Calculated properties

## SrNi4In6 (I-42m)
r²SCAN results
absorption of a small sphere in water (400 to 700 nm): 11 μm²/μm³
absorption of a small sphere in water (700 to 1350 nm): 3.5 μm²/μm³

## hexagonal RhYSb (P-62m)
r²SCAN results
absorption of a small sphere in water (400 to 700 nm): 11 μm²/μm³
absorption of a small sphere in water (700 to 1350 nm): 4.6 μm²/μm³

## orthorhombic Ca6Si2Sb (Immm)
r²SCAN results
absorption of a small sphere in water (400 to 700 nm): 14 μm²/μm³
absorption of a small sphere in water (700 to 1350 nm): 4.6 μm²/μm³

## cubic ZnPtRhY (F-43m)
r²SCAN results
absorption of a small sphere in water (400 to 700 nm): 22 μm²/μm³
absorption of a small sphere in water (700 to 1350 nm): 5.5 μm²/μm³

## MgPd3 (P63/mmc)
r²SCAN results
absorption of a small sphere in water (400 to 700 nm): 19 μm²/μm³
absorption of a small sphere in water (700 to 1350 nm): 5.6 μm²/μm³

## hexagonal CuBaGe (P-6m2)
r²SCAN results
absorption of a small sphere in water (400 to 700 nm): 32 μm²/μm³
absorption of a small sphere in water (700 to 1350 nm): 4.2 μm²/μm³

## monoclinic Al3Cu2Ca2 (C2/m)
r²SCAN results
absorption of a small sphere in water (400 to 700 nm): 19 μm²/μm³
absorption of a small sphere in water (700 to 1350 nm): 5.7 μm²/μm³

## Hf3NiPdAuAl3 (P-6)
r²SCAN results
absorption of a small sphere in water (400 to 700 nm): 14 μm²/μm³
absorption of a small sphere in water (700 to 1350 nm): 4.3 μm²/μm³

## W4Mo5 (I4/mmm)
r²SCAN results
absorption of a small sphere in water (400 to 700 nm): 9.3 μm²/μm³
absorption of a small sphere in water (700 to 1350 nm): 5.0 μm²/μm³

## monoclinic Zn4AuCu (C2/m)
r²SCAN results
absorption of a small sphere in water (400 to 700 nm): 17 μm²/μm³
absorption of a small sphere in water (700 to 1350 nm): 1.7 μm²/μm³

## ZrNi4Ge2 (P42/mnm)
r²SCAN results
absorption of a small sphere in water (400 to 700 nm): 20 μm²/μm³
absorption of a small sphere in water (700 to 1350 nm): 4.7 μm²/μm³

## cubic SnPd7 (Fm-3m)
r²SCAN results
absorption of a small sphere in water (400 to 700 nm): 18 μm²/μm³
absorption of a small sphere in water (700 to 1350 nm): 3.8 μm²/μm³

## Rh2IrZn5 (I4/mmm)
r²SCAN results
absorption of a small sphere in water (400 to 700 nm): 19 μm²/μm³
absorption of a small sphere in water (700 to 1350 nm): 5.2 μm²/μm³

## monoclinic NiSbTe3 (C2/m)
r2SCAN+rVV10 results
absorption of a small sphere in water (400 to 700 nm): 14 μm²/μm³
absorption of a small sphere in water (700 to 1350 nm): 4.4 μm²/μm³

## Mg2ZrRh2 (Cmmm)
r²SCAN results
absorption of a small sphere in water (400 to 700 nm): 20 μm²/μm³
absorption of a small sphere in water (700 to 1350 nm): 4.7 μm²/μm³

## orthorhombic AlZrSb2 (Amm2)
r²SCAN results
absorption of a small sphere in water (400 to 700 nm): 10 μm²/μm³
absorption of a small sphere in water (700 to 1350 nm): 5.9 μm²/μm³